DFT results

At the DFT-PBE level, Mo₅WN₆ (C2/m) (under uniaxial strain of +3% in the [001] direction) shows a computed band gap of 0.00 eV.
At the DFT (LDA) level, Sn₃N₄ (I4̄3d) shows an electron effective mass of 0.08 electron masses.
According to DFT-PBE, WMo2Si6 (C222) (-4.5% uniaxial strain along [010]) has an energy relative to the unstrained cell of 37.11 meV/atom and a uniaxial stress, positive in tension of -20.66 GPa.
At the SCAN level, RuFe₇ (P6̄m2) (at a pressure of 8 GPa) (remark: doubtful) shows a volume of 10.0 Å³ per atom.